DFT results

compound	symmetry	functional	average effective mass of holes [mₑ]	experiment
NdCoH6	#166	r2SCAN+rVV10, averaged at 300 K	6.98	-
Mg2VN3	#36	r2SCAN, averaged at 300 K, over all directions	1.58	-
Ag7AsS6	#198	r2SCAN, averaged at 300 K, over all directions	4.31	-
beta-NaFeO2-type LiGaS2	-	r2SCAN+rVV10, averaged at 300 K	1.13	-
MgPo	#216	r2SCAN+rVV10, averaged at 300 K	0.83	-
monoclinic CoAs2	-	r2SCAN+rVV10, without spin-orbit coupling, averaged at 300 K, over all directions	0.56	-
kyanite (Al2SiO5)	-	r2SCAN, without spin-orbit coupling, averaged at 300 K, over all directions	2.74	-
Mg5CdO6	#12	r2SCAN+rVV10, averaged at 300 K	1.29	-
In4SiS4	#205	r2SCAN, averaged at 300 K, over all directions	1.36	-
BiGaO3	#54	r2SCAN+rVV10, without spin-orbit coupling, averaged at 300 K, over all directions	1.60	-
Zr3WN6	#206	r2SCAN, averaged at 300 K, over all directions	0.64	-
SrTm2S4	#62	r2SCAN, averaged at 300 K, over all directions	0.94	-
CuCdAlTe3	#20	r2SCAN+rVV10, without spin-orbit coupling, averaged at 300 K, over all directions	0.75	-
Li4Hf3S8	#166	r2SCAN+rVV10, without spin-orbit coupling, averaged at 300 K, over all directions	0.80	-
RbNd2AgS4	Cmcm	r2SCAN+rVV10, without spin-orbit coupling, averaged at 300 K, over all directions	0.87	-
andalusite-type Al2GeO5	-	r2SCAN, averaged at 300 K, over all directions	3.22	-
MgCd2Se2S	#36	r2SCAN+rVV10, without spin-orbit coupling, averaged at 300 K, over all directions	1.35	-
LiHgPS4	#82	r2SCAN, averaged at 300 K, over all directions	1.18	-
3C-SiC	#216	r2SCAN, averaged at 300 K, over all directions	0.65	hole mass = 0.45 m_e (3C)
NaZnAs	#129	r2SCAN+rVV10, averaged at 300 K	0.37	-
Sm3SbO3	C2/m	r2SCAN+rVV10, without spin-orbit coupling, averaged at 300 K, over all directions	0.33	-
CaPb3Se4	#65	r2SCAN, averaged at 300 K, over all directions	0.17	-
Cu2InBS4	I-4	r2SCAN, without spin-orbit coupling, averaged at 300 K, over all directions	1.40	-
Sc2MoO6	#150	r2SCAN+U, without spin-orbit coupling, averaged at 300 K, over all directions	5.69	-
TlSmS2	#166	r2SCAN, averaged at 300 K, over all directions	0.38	-
2H-BaNiO3	-	r2SCAN+U+rVV10, without spin-orbit coupling, averaged at 300 K, over all directions	3.18	-
Sr2GeS4	#40	r2SCAN, averaged at 300 K, over all directions	2.03	-
InAl2As3	#9	r2SCAN, without spin-orbit coupling, averaged at 300 K, over all directions	0.52	-
KLaW2O8	C2/m	r2SCAN+rVV10, averaged at 300 K	5.70	-
Au2SnO3	P212121	r2SCAN, averaged at 300 K, over all directions	0.93	-
YZnAsO	#129	r2SCAN, without spin-orbit coupling, averaged at 300 K, over all directions	0.41	-
Sr2Cu2CoO2Se2	#139	r2SCAN+rVV10, without spin-orbit coupling, averaged at 300 K, over all directions	1.89	-